DFT results

DFT (r2SCAN) gives gallia (space group C2/m) (isostructural with β-Ga2O3, a > c > b, 104° between a and c, [10-1] tensile strain under uniaxial stress conditions) a Ga-O bond length (most elongated bond of this type) under a tensile strain of 0% of 2.016 Å, a Ga-O bond length (most elongated bond of this type) under a tensile strain of 1% of 2.027 Å, a Ga-O bond length (most elongated bond of this type) under a tensile strain of 2.5% of 2.045 Å, a Ga-O bond length (most elongated bond of this type) under a tensile strain of 5% of 2.092 Å, a Ga-O bond length (most elongated bond of this type) under a tensile strain of 7.5% of 2.156 Å and a Ga-O bond length (most elongated bond of this type) under a tensile strain of 8.8% of 2.209 Å.